When a complex of a substitutional S impurity at the N site and a substitutional O impurity at the N site (SN–ON) in aluminum nitride (spin-1/2 center with charge +1 and roughly C1 symmetry) is calculated with PBEsol on HSE06 geometries (remark: this charge is never the stable one), the total spin population on the Al atoms is 0.60 electrons, the total spin population on the N atoms is 0.30 electrons, the total spin population on the O atoms is 0.09 electrons and the total spin population on the S atoms is 0.00 electrons.